Cd3Ag3In2 (Fmmm) / vdW-DF-C09 / calculated band gap 0.00 eV
rhombohedral In$_{5}$Sb$_{4}$Bi(11-20) surface (#160), 4.6 Å film / DFT (PBEsol) / calculated band gap 0.97 eV
In3Al2GaN6 (Cm), (010) surface, 14.9 Å film / DFT (PBEsol) / calculated band gap 0.74 eV
tetragonal YCo$_{2}$Ge$_{2}$(1 0 0) surface (#139), 3.9 Å film / DFT (r2SCAN) / calculated band gap 0.00 eV
hexagonal cadmium(II) sulfide(10-10) surface (#194), 6.6 Å film / GLLB-SC / calculated band gap 1.74 eV [measured: bulk CdS (hexagonal, P63mc): band gap = 2.42 eV]
PtSiSe2TeS (Cm) / DFT (PBE) / calculated band gap 0.00 eV
berndtite (stannic sulfide) (#164) / hybrid DFT (HSE06) / calculated band gap 2.09 eV [measured: band gap = 2.2 eV (2H, indirect)]
GaAlTeO6 (P-421m), (100) surface, 9.1 Å film / DFT (r2SCAN) / calculated band gap 1.81 eV
rhombohedral ordered ZnSn$_{0.5}$Ge$_{0.5}$O$_{3}$ (#146) / HSE06@PBE / calculated band gap 3.31 eV
tetragonal CoIr$_{3}$C (#123) / DFT-LDA / calculated band gap 0.00 eV
monoclinic ordered Sn$_{0.5}$Si$_{0.5}$O$_{2}$ (#5) / hybrid DFT (HSE06) / calculated band gap 4.19 eV
trigonal Al$_{3}$Sb$_{2}$As(11-20) surface (#156), 4.3 Å film / HSE06@PBE / calculated band gap 2.24 eV